Calculated properties

crystal  case  theory  mean Nd charge state from Bader partitioning, positive for electron loss [e]  mean Hf charge state from Bader partitioning, positive for electron loss [e]  mean O charge state from Bader partitioning, positive for electron loss [e]
non-polar orthorhombic (Pbcn) HfO2 with Nd on 6.25% of the cation sites and compensating vacancies on 1.56% of the O sites  clamped to the polar phase's (111) plane at +2% biaxial strain, in its own lowest orientation, one quasi-random Hf30Nd2O63 cell  r2SCAN+rVV10  2.22  2.73  -1.37